Calculated properties

[r2SCAN] HfZrO4 [Pc], Sc on Hf's site, net spin 1 μB at charge 0 and 0 μB at charge -1 (remark: the same atoms are lower as another defect; the host also self-traps holes; such energies were too low in their lab check): vertical photoionization energy for hole emission from charge state 0 = 1.04 eV
[HSE06 ΔSCF on r2SCAN geometries] amorphous In-Ga mixed oxide with a molar In-to-Ga ratio of 2:1, In atom (neighbours O at 2.10, 2.14, 2.16, 2.16, 2.18 and 2.24 Å; nearest metal Ga at 3.07 Å), quenched, defect-free, sample ID 3 (remark: not checked against measurements; a learned potential made the glass): XPS chemical shift ΔEb of the In 3d level relative to its mean in the defect-free film = -0.36 eV
[r2SCAN] layered hexagonal (held flat) Al0.75Sc0.25N with As on 8.33% of the anion sites, stress-free, one quasi-random Al36Sc12N44As4 cell (remark: not checked against measurements): total energy relative to the wurtzite structure = 242.1 meV per formula unit
[HSE06] m-zirconium(IV) oxide, fluorine–strontium complex (F_{O}–Sr_{Zr}), charge 0, spin 1/2, on the O site with 3 Zr at a mean 2.09 Å, about C1 symmetry, nucleus: Sr with 1 F at 2.30 Å and 6 O at 2.32 to 2.48 Å, part of the defect, 2.38 Å from the atom with the most spin (remark: this charge is never the stable one; the isotropic part lacks core polarization): ⁸⁷Sr Fermi contact constant a = -17.1 MHz, dipolar hyperfine coupling constant T of ⁸⁷Sr (A∥ = a_iso + 2T) = -5.29 MHz
[ωB97M-V/SMD//B3LYP-D4 with 12 explicit outer waters and a learned potential's vibrations] the aqueous conversion of [Hf(C2H4NO2)(OH)(H2O)4]²⁺ (pentagonal bipyramidal, singlet, ligand bound by 1 O on N and 1 carbonyl O, protonated at amide N) to [Hf(C2H4NO2)(OH)(H2O)5]²⁺ (dodecahedral, singlet, ligand bound by 1 O on N and 1 carbonyl O, protonated at amide N), balanced by liquid water; ligand, in any protonation state: acetohydroxamate (remark: not checked against measurements; unsure by about 10 kJ/mol): standard-state Gibbs free energy change (25 °C) = 8.0 kJ mol⁻¹
[PBEsol] La-Ta co-doped m-ZrO₂ (P21/c), 6.25 cat% La and 6.25 cat% Ta, εxx = εyy = -2% referred to the polar phase's (001) plane, this phase's own lowest-energy orientation, one SQS realization, Zr₂₈La₂Ta₂O₆₄ (remark: not checked against measurements): energy above the polar Pca2_1 film = -22.3 meV per formula unit
[HSE06] chlorine interstitial defect in a-In-Zn-O, In/Zn = 5/1, at a site where it rests at charge -1 as a chloride ion, with Cl bonded to In at 2.65 Å, In at 2.74 Å, In at 2.82 Å, In at 2.93 Å, Fermi level at the conduction band minimum, against ½Cl2 (remark: a learned potential made the glass; not checked against measurements; one site in one model; includes a lasting rearrangement of the glass): defect formation energy E^f[X^q] for q = -1 = 0.16 eV
[HSE06] N replacing O, plus added H, near the interface of an amorphous SiO₂ layer on amorphous InGaZnO₄, in the amorphous InGaZnO₄, 6.3 Å away from interface 2 (remark: one site in one model; includes a wider rearrangement of the stack; an unsure charge correction; its depth differs with its charge; the passivant doesn't stay bonded at the defect; not checked against measurements): energy of reaction for passivation, atoms referenced to H₂ molecules, Fermi energy at midgap of a-InGaZnO₄ (negative = exothermic) = -2.10 eV
[r2SCAN] monoclinic hafnium(IV) oxide, niobium–hydrogen complex (Nb_{Hf}–Hᵢ), charge -1, C1 symmetry, atom: the defect's H, with 1 Nb, 3 O and 1 Hf as neighbours: Einstein frequency along the stiffest axis (all other atoms fixed) = 1757 1/cm, Einstein wavenumber along the intermediate principal axis (all other atoms fixed) = 1220 1/cm, lowest principal Einstein frequency of the atom with the rest of the lattice held fixed = 919 1/cm
[r2SCAN+rVV10] vacancy-compensated Ga-doped Hf₀.₅Zr₀.₅O₂ in the antipolar Pbca structure, 12.5% Ga on cation sites, 3.12% V_O on O sites, εxx = εyy = -2% referred to the polar phase's (111) plane, this phase's own lowest-energy orientation, one SQS realization, Hf₁₄Zr₁₄Ga₄O₆₂: effective coordination of Ga atoms = 5.4, average bond distance of Ga to its bonded neighbors = 1.985 angstrom, effective coordination of Hf atoms = 6.5, average bond distance of Hf to its bonded neighbors = 2.107 angstrom, effective coordination of Zr atoms = 6.7, average bond distance of Zr to its bonded neighbors = 2.134 angstrom
[HISS] C (carbon) [#227], tin–hydrogen complex (Sn_{C}–Hᵢ), total magnetization (μB): 0 for q = +1, 1 for q = 0 (remark: the pair isn't bound at some charges; this method missed its lab check): (0/+1) donor level above the valence band = 3.06 eV, (0/+1) donor level below the conduction band = 2.96 eV
[HSE06] wurtzite aluminium nitride [#186], hafnium–zirconium complex (Hf_{Al}–Zr_{Al}), charge +1, spin 1/2, about C1 symmetry, nucleus: N with 2 Al at 1.85 to 1.87 Å, 1 Hf at 2.04 Å and 1 Zr at 2.08 Å, 2.08 Å from the atom with the most spin: isotropic hyperfine parameter A_iso of ¹⁴N = -0.44 MHz, dipolar hyperfine coupling T of ¹⁴N (A∥ = A_iso + 2T) = 2.53 MHz, quadrupolar coupling constant CQ for nitrogen-14 = 0.90 MHz, electric field gradient asymmetry parameter = 0.27, net spin within the atom's Voronoi cell = 0.067 electrons, Np↑ − Np↓ in the atom's PAW sphere = 0.014 electrons
[r2SCAN-D4//ωB97X-D3(BJ)] gas-phase ligand exchange between TiH₃I and AlH₃ to form TiH₄ and AlH₂I (remark: not checked against measurements): ΔH of reaction at 298 K = 52.9 kJ mol⁻¹
[harmonic transition-state theory on r2SCAN+rVV10//rev-vdW-DF2] the reaction MoO2I2* → MoO2I* + I* on Mo(110) precovered with 10.7 H per nm², 1.12 nm² cell (remark: the same calculation in rev-vdW-DF2 missed its lab check on clean surfaces' barriers; it may split as it lands; may be too fast, as any rise to the separated fragments isn't counted): log10(k1/s⁻¹), forward step, T = 200 °C = 11.3, log10(k1/s⁻¹), forward step, T = 300 °C = 11.5, log10(k1/s⁻¹), forward step, T = 400 °C = 11.6
[r2SCAN+rVV10] β-Si3N4(0001) with 6.0 NH2 and 6.0 NH per nm², reaction N-SiMe(NMe2)2* + NH3 → N-SiMe(NH2)(NMe2)* + HNMe2 (co-reactant's ligand exchange; following N-H* + SiMe(NMe2)3 → N-SiMe(NMe2)2* + HNMe2; the grafted Si is bonded to one NH of the surface), 1.50 nm² cell (remark: this method missed its lab check on barriers): reaction barrier with respect to the adsorbed initial state = 1.67 eV, relative energy of the TS (separated reactants = 0) = 1.23 eV, E(TS) − E(adsorbed products) = 1.55 eV
[r2SCAN] IrAl [Pm-3m], Hf migration by the vacancy mechanism, starting from Hf on Ir's site and a vacancy of Ir, whose lowest pair has Hf moved to Al's site (remark: not checked against measurements; the ideal crystal is unstable in this method; an upper bound; activation energies built on it missed their lab check): 3D migration barrier = 4.47 eV, E_saddle,max (solute hops) − E_min (solute–vacancy pair) = 2.07 eV
[HSE06-D3(BJ)//r2SCAN+rVV10] Ge(111) whose top-layer Ge atoms each carry one H, etch step (*Ge)3Ge(CH3) + HCl(g) → (*Ge)2GeCl(CH3) + *GeH (HCl breaking the Ge-Ge back bond), lateral cell area of 1.25 nm² (remark: r2SCAN+rVV10 missed its lab check on barriers; a lower path may exist): energy barrier from the adsorbed state = 1.89 eV, transition-state energy vs. reactants at infinite separation = 1.69 eV, energy barrier for the back reaction = 1.19 eV, effective barrier, defined as the largest rise from any state to a later state = 1.89 eV
[HISS] interstitial N₂ molecule in a-InGaZnO of composition In:Ga:Zn = 1:3:2, void-adjacent site average (remark: a learned potential made the glass; not checked against measurements; a lower hop is often missed; one hop doesn't show how mobile it is): lowest single-jump migration energy Em of N₂ (charge 0) = 1.82 eV
[rev-vdW-DF2 on r2SCAN+rVV10 geometries] non-crystalline TiSi₂O₆, one Xe atom, at the minimum-energy site of one simulation cell, centre 2.59 Å from the closest atom of the guest-free glass, closest contact Xe···O = 2.99 Å (remark: not checked against measurements; a learned potential made the glass; bonds of the glass change; counted from a lower form of the glass): E(host + dissolved gas) − E(host) − E(free gas) = 0.58 eV
[binary-encounter-Bethe (BEB) theory on G0W0 levels//ωB97X-D3(BJ)] gaseous SeMe(CF3), name: methyl(trifluoromethyl)selenium (remark: not checked against measurements): electron-impact ionization rate constant (Maxwellian EEDF, Te = 2 eV) = 2.6e-16 m³/s, electron-impact ionization rate constant (Maxwellian EEDF, Te = 3 eV) = 2e-15 m³/s, electron-impact ionization rate constant (Maxwellian EEDF, Te = 5 eV) = 1.3e-14 m³/s, electron-impact ionization rate constant (Maxwellian EEDF, Te = 10 eV) = 7e-14 m³/s
[HISS] As_Al near the Al₂O₃/cation-terminated In₀.₅Ga₀.₅As(001) interface, 1.5 Å into the amorphous Al2O3 from interface 1, the upper cation-terminated (001) face of In0.5Ga0.5As against Al2O3, at a site bonded to 4 O (remark: one site in one model; one charge is only metastable; not converged with the cell's size; the same calculation in HSE06 missed its lab check): ε(0/-1) − E_VBM, In₀.₅Ga₀.₅As = 1.79 eV
[r2SCAN+rVV10] anatase TiO₂(101) without adsorbates, reaction H2O → OH* + H* (dissociative adsorption), periodic cell with a 1.16 nm² cross section: Δμ⊥ of the cell (outward), products adsorbed relative to the surface before the step = 0.16 e Å
[r2SCAN molecular dynamics] reconstructed a-InGaZnO₄ surface with OH, further modified with 0.9 HCl per nm², recoil ejection of InCl from the surface, outward-normal kick to InCl (5× In-O surface bonds, In at −1.94 Å relative to the highest atom), 1.16 nm² cell area, 0 K, one trajectory, 10.08 eV recoil, fragment comprising the kicked atoms and ligands that remained bound to them, less any that dissociated (remark: may be off, as the trajectory didn't conserve energy well; a learned potential made the glass): magnetic moment within the departing fragment's atomic spheres at 14.8 fs = 0.00 Bohr magnetons, magnetic moment within the departing fragment's atomic spheres at 29.8 fs = 0.00 Bohr magnetons, magnetic moment within the departing fragment's atomic spheres at 47.8 fs = 0.00 Bohr magnetons, magnetic moment within the departing fragment's atomic spheres at 67.3 fs = 0.00 Bohr magnetons, magnetic moment within the departing fragment's atomic spheres at 94.3 fs = 0.00 Bohr magnetons, magnetic moment within the departing fragment's atomic spheres at 128.8 fs = 0.00 Bohr magnetons
[HSE06] α-quartz germanium(IV) oxide [#152], fluorine–fluorine complex (F_{O}–F_{O}), lowest-energy configuration for each charge state (remark: not checked against measurements): lowest principal value of the force dipole tensor at defect charge q = 0 (positive when it dilates the crystal) = -3.9 eV, intermediate eigenvalue of the elastic dipole tensor in charge state 0 (positive for lattice expansion) = 2.8 eV, largest principal value of the elastic dipole tensor in charge state 0 (positive for lattice expansion) = 4.2 eV
[r2SCAN+rVV10//rev-vdW-DF2] surface step SiH₃CH₃* → CH₃* + SiH₃* on NiSi(111), nickel/silicon-terminated, precovered by 0.6 iPr-dad per nm², 1.54 nm² cell, iPr-dad: 1,4-diisopropyl-1,4-diazabutadiene (remark: the same calculation in rev-vdW-DF2 missed its lab check on clean surfaces' barriers; a lower path, on which other bonds change too, may exist; the clean surface was searched harder than the layer; the clean surface's cell may differ in width; it binds differently on the clean surface): change in apparent activation energy relative to the clean surface, both measured from the gas phase = 0.47 eV
[LAK ΔSCF on r2SCAN geometries] amorphous In-Zn mixed oxide with a molar In-to-Zn ratio of 2:1, Zn atom (with a share of the trapped electrons; neighbours O at 1.97, 2.07 and 2.14 Å; nearest metal In at 2.60 Å; 1.72 Å from the defect) at an O vacancy (charge 0; the missing O was bonded to 1 In and 2 Zn; nearest metals Zn at 1.7 Å, In at 1.8 Å, Zn at 2.4 Å, In at 3.5 Å and In at 3.5 Å) (remark: not checked against measurements; a learned potential made the glass; includes a lasting rearrangement of the glass): XPS chemical shift ΔEb of the Zn 2p level relative to its mean in the defect-free film = 0.26 eV
[PBEsol ΔSCF on r2SCAN+rVV10 geometries] clean Al(111) surface, surface Al atom (bonded to 6 Al, and to O of the adsorbate; 0.3 Å above the adsorbate-free surface's top heavy atom) beside the adsorbed product of the step Cu(acac)2 → Cu(acac)* + acac*, at a coverage of 0.91/nm² (remark: its lab check passed, but had no case like this; the product may have lower forms): Al 2p3/2 BE (vs. EF, one-point calibration to experiment) = 73.24 eV, ΔEB(Al 2p3/2) relative to the substrate line = 0.59 eV
[HSE06 ΔSCF on r2SCAN+rVV10 geometries] (0001)-oriented hexagonal La₂O₃ with a hydroxylated surface carrying 10.0 OH sites per nm², C atom (in C6H16N2Zr; bonded to 3 H and N; one of 2 alike) of the adsorbed product of the step O-H* + O-Zr(NEtMe)3* → (O)2Zr(NEtMe)2* + HNEtMe (earlier: Zr(NEtMe)4 binds at O-H and loses NEtMe as HNEtMe), at a coverage of 0.83/nm² (remark: not checked against measurements; one of several forms of this termination; the surface is metastable, as it has a lower form; the product may have lower forms; a little less sure, as it converged slowly): ΔEB C 1s relative to Zr(NEtMe)4 in the gas phase, C with 3 H and N neighbours, averaged over 4 atoms = -1.73 eV
[RPBE//rev-vdW-DF2] BH₃* → BH₂* + H* on Ir(211) with 1.6 hfac ligands per nm² preadsorbed, 1.82 nm² cell, hfac: hexafluoroacetylacetonate (remark: no saddle, as the path falls straight to the products; a reactant or product has no intact minimum; further bonds break past the saddle): E_max(proposed path) − E(gas-phase reactant) = -1.96 eV
[LAK on r2SCAN geometries] amorphous 1:1:4 indium-gallium-zinc oxide, O atom (bonded to 2 Ga and 1 Zn at 1.84 to 2.03 Å), quenched, defect-free, sample ID 6 (remark: such values missed their lab check; a learned potential made the glass): C_Q (e²qQ/h) of ¹⁷O = 5.33 MHz
[rev-vdW-DF2] the reaction CHCHCCHCHC* → CHCCHCHC* + CH* on Pt(111): C–C distance at the transition state (breaking bond) = 1.96 angstrom, imaginary frequency of the transition state (magnitude, rigid slab) = 428 1/cm, net adsorbate charge at the transition state from Bader analysis = -0.30 e, zero-point energy contribution to the forward activation barrier = -0.08 eV
[r2SCAN+rVV10] an SnS-type monolayer of Ge2STe (Ge and S above, Ge and Te below), in a form with the polar displacement turned along the zigzag axis, on the polar form's lattice (remark: not checked against measurements; the gap closes away from the polar form, so it's sensitive to the k-mesh): energy referenced to the polar state = 400.15 meV per 4-atom cell